## O_i close to the Si(001)–HfSiO4 boundary, 7.8 Å into the Si from interface 2, the lower (001) face of Si against HfSiO4, bonded to 2 Si at charge 0
TASK results
remark: one site in one model; shallow levels aren't counted
charge state of lowest formation energy over the whole Si band gap: 0.00 e

## SiO2 on Si(110), Si dangling bond (backed by three Si, a centre of the Pb family) with added Cl near the interface, 0.8 Å deep in Si, measured from interface 2
HISS results
remark: one site in one model; shallow levels aren't counted; a lower structure may be missing
charge state of lowest formation energy over the whole Si band gap: 0.00 e